When a Si dangling bond (backed by two Si and one O) with added F near the interface of HfO2/SiO2 on Si(001) (0.5 Å from the bottom SiO2/Si(001) interface (interface 4), on the Si side) is calculated with HISS (remark: one site in one model; shallow levels aren't counted; a lower structure may be missing), the q for all E_F within the Si band gap is 0.00 e.
When a Si dangling bond (backed by two N and one O) with added F near the interface of Si2N2O on Si(001) (3.4 Å into the a-Si2N2O from interface 2) is calculated with DFT-r2SCAN (remark: one site in one model; shallow levels aren't counted; a lower structure may be missing), the q for all E_F within the Si band gap is 0.00 e.
We ran DFT-r2SCAN on a Si dangling bond (backed by two N and one O) with added Cl near the interface of Si4O5N2 on Si(001) (1.9 Å into the a-Si4O5N2 from interface 1) (remark: one site in one model; shallow levels aren't counted; a lower structure may be missing) and found that its q for all E_F within the Si band gap is 0.00 e.
When C on Si's site near the interface of SiO2 on Si(001) (d_int = 3.8 Å (in Si, from interface #1)) is calculated with DFT-HSE06 (remark: one site in one model; shallow levels aren't counted), the q for all E_F within the Si band gap is 0.00 e.
When an N dangling bond (backed by two Si) near the interface of Si3N4 on Si(001) (0.1 Å into the amorphous Si3N4 from interface 2) is calculated with DFT-r2SCAN (remark: one site in one model; shallow levels aren't counted), the q for all E_F within the Si band gap is -1 e.
When an O vacancy near the interface of HfO2 on Si(001) (2.6 Å into the amorphous HfO2 from interface 2, the lower (001) face of Si against HfO2, at a site bonded to 3 Hf) is calculated with TASK (remark: one site in one model; shallow levels aren't counted; a lower structure may be missing), the q for all E_F within the Si band gap is 2 e.
We ran TASK on an O vacancy with added 2 H near the interface of Al2O3 on Si(001) (0.2 Å into the amorphous Al2O3 from interface 1, the upper (001) face of Si against Al2O3) (remark: one site in one model; shallow levels aren't counted) and found that its q for all E_F within the Si band gap is 0.00 e.